Simulation summary

We ran ωB97M-V//ωB97X-D3(BJ) on the gas-phase ligand-exchange reaction AlH(CH<sub>3</sub>)<sub>2</sub> + SiH<sub>2</sub>Cl<sub>2</sub> → AlH(CH<sub>3</sub>)Cl + SiH<sub>2</sub>ClCH<sub>3</sub> (remark: not checked against measurements) and found that its enthalpy of activation at 298 K (singlet pathway, from separated reactants) is 61.5 kJ mol⁻¹.

We ran ωB97M-V//ωB97X-D3(BJ) (ωB97X-V for some structures) on the gas-phase oxidative addition MoCp(CO)(NO) + NH3 → MoH(NH2)Cp(CO)(NO) (remark: this method missed its lab check on activation energies) and found that its enthalpy of activation at 298 K (singlet pathway, from separated reactants) is 13.8 kJ mol⁻¹.

We ran ωB97M-V//PBE0-D3(BJ) in PySCF on the gas-phase reaction SiBr4 + NH3 → SiBr3(NH2) + HBr (remark: not checked against measurements; the barrier from the reactants' complex may be much higher) and found that its apparent enthalpy barrier of the single step at 298 K, relative to infinitely separated reactants is 54.2 kJ mol⁻¹.

We ran ωB97M-V//ωB97X-D3(BJ) on the gas-phase reaction HfCpCl3 + Si(NH2)4 → Hf(NH2)CpCl2 + SiCl(NH2)3 (second reactant: a molecular model of an amino group; surface modeled: silicon nitride) (remark: not checked against measurements; the saddle lies below the separated products; another of the model's groups binds in the highest saddle, which may lie too low) and found that its enthalpy of activation at 298 K (singlet pathway, from separated reactants) is -25.3 kJ mol⁻¹.

When the gas-phase oxidative addition Ru(PhEt) + NH3 → RuH(PhEt)(NH2) (PhEt: ethylbenzene) is calculated with ωB97M-V//ωB97X-D3(BJ) (ωB97X-V for some structures) (remark: this method missed its lab check on activation energies), the enthalpy of activation at 298 K (singlet pathway, from separated reactants) is 28.1 kJ mol⁻¹.

We ran CCSD(T)//PBE0-D3(BJ) on the gas-phase reaction In(NMe2)3 + H2O → In(NMe2)2(OH) + HNMe2 (remark: not checked against measurements; the saddle lies below the separated products; the reactants first form a complex; the barrier from the reactants' complex may be much higher) and found that its apparent enthalpy barrier of the single step at 298 K, relative to infinitely separated reactants is -43.2 kJ mol⁻¹.

When the gas-phase reaction Si2H6 → SiH4 + SiH2 is calculated with PBE0-D3(BJ)//ωB97M-V (remark: the same calculation in ωB97M-V missed its lab check on main-group barriers; the saddle lies below the separated products), the single-step activation enthalpy at 298 K is 172.1 kJ mol⁻¹.

We ran PBE0-D3(BJ)//ωB97X-D3(BJ) on the gas-phase reaction HfCp2Cl2 + SiH3NHSiH3 → Hf(N(SiH3)2)Cp2Cl + HCl (second reactant: a molecular model of an imide bridge; surface modeled: silicon nitride) (remark: not checked against measurements; the saddle lies below the separated products) and found that its enthalpy of activation at 298 K (singlet pathway, from separated reactants) is 53.3 kJ mol⁻¹.

We ran PW6B95-D3(BJ)//ωB97X-D3(BJ) on the gas-phase silylation TaBr5 + SiH4 → Ta(SiH3)Br4 + HBr (remark: not checked against measurements) and found that its enthalpy of activation at 298 K (singlet pathway, from separated reactants) is 125.8 kJ mol⁻¹.

When the gas-phase reaction VOCl3 + HF → VOFCl2 + HCl is calculated with PBE0-D3(BJ) (remark: not checked against measurements; the barrier from the reactants' complex may be much higher), the apparent enthalpy barrier of the single step at 298 K, relative to infinitely separated reactants is 43.2 kJ mol⁻¹ and the ΔS‡ (298 K, 1 bar), one step, relative to separated reactants is -135 J/(mol K).

When the gas-phase reaction MoCp2H2 + NH3 → MoCp2H(NH2) + H2 is calculated with r²SCAN-D4//PBE0-D3(BJ) (remark: not checked against measurements; the barrier from the reactants' complex may be much higher), the apparent enthalpy barrier of the single step at 298 K, relative to infinitely separated reactants is 236.8 kJ mol⁻¹.

When the gas-phase reaction SiH2(NMe2)2 + HF → SiH2F(NMe2) + HNMe2 is calculated with ωB97M(2)//PBE0-D3(BJ) (remark: not checked against measurements; the barrier from the reactants' complex may be much higher), the apparent enthalpy barrier of the single step at 298 K, relative to infinitely separated reactants is 3.0 kJ mol⁻¹.

When the gas-phase protolysis MoCl5 + N2H4 → Mo(NH2NH)Cl4 + HCl is calculated with CCSD(T)//ωB97X-D3(BJ) (remark: the same calculation in ωB97M-V missed its lab check on activation energies; its basis overbinds saddles with such heavy atoms, so the barrier is probably too low), the doublet TS enthalpy relative to isolated reactants (T = 298 K) is -38.4 kJ mol⁻¹.

When the gas-phase reaction H2O + cyclo[NHSiH2NHSiH2] → NH2SiH2NHSiH2OH (second reactant: a molecular model of a silazane ring of two Si; surface modeled: silicon nitride) is calculated with r²SCAN-D4//ωB97X-D3(BJ) (remark: not checked against measurements; a structure keeps a stray imaginary mode), the enthalpy of activation at 298 K (singlet pathway, from separated reactants) is 39.7 kJ mol⁻¹.

When the gas-phase reaction AlCl2(OiPr) → AlCl2(OH) + propene is calculated with r²SCAN-D4//PBE0-D3(BJ) (remark: not checked against measurements), the single-step enthalpy barrier at 298 K is 225.7 kJ mol⁻¹.

When the gas-phase reaction GeH3(OH) → GeH2 + H2O is calculated with r²SCAN-D4//PBE0-D3(BJ) (remark: not checked against measurements), the single-step enthalpy barrier at 298 K is 223.1 kJ mol⁻¹.